First-principles data

Calculations on Sc2TiSnO7 in Cm, #8 with HLE16 yield a one-third of the trace of the high-frequency dielectric tensor of 3.916 and a long-wavelength index of refraction (isotropic average) of 1.979.